Simulation summary

## L12 Mn₃Ge in Pm3̄m, #221
PBEsol results
lowest optical-branch frequency at the BZ center (negative for an imaginary mode): 184.0 cm⁻¹

## YAgSn₂S₄ in P2/m, #10, ε_[001] = +1%, uniaxial
r2SCAN results
lowest optical-branch frequency at the BZ center (negative for an imaginary mode): -54.08 cm⁻¹

## α-Ti
AM05 results
lowest optical-branch frequency at the BZ center (negative for an imaginary mode): 126.8 cm⁻¹

## GeS2 in Fdd2, +1.5% shear strain between [001] and [010]
PBEsol results
lowest optical-branch frequency at the BZ center (negative for an imaginary mode): 29.01 cm⁻¹
average high-frequency dielectric constant: 4.749
directionally averaged long-wavelength refractive index: 2.179
experiment: unstrained GeS2 (orthorhombic, Fdd2): refractive index = 2.25 (single crystal, least principal value, yellow light)

## MgZn₄Se₄Te in Imm2, #44
PBEsol results
lowest optical-branch frequency at the BZ center (negative for an imaginary mode): 38.27 cm⁻¹

## AlC2 in P6/mmm, on the lattice of AlB2
PET-OMat-S (machine-learned potential) results
lowest optical-branch frequency at the BZ center (negative for an imaginary mode): -812.8 cm⁻¹

## KRb₃Cl₄F₄ in Amm2, #38, under +5.4% shear between [001] and [100]
HSE06 results
lowest optical-branch frequency at the BZ center (negative for an imaginary mode): 48.93 cm⁻¹

## Ca₂MoO₅ in C2, #5, P = 3 GPa
PBEsol results
lowest optical-branch frequency at the BZ center (negative for an imaginary mode): 157.6 cm⁻¹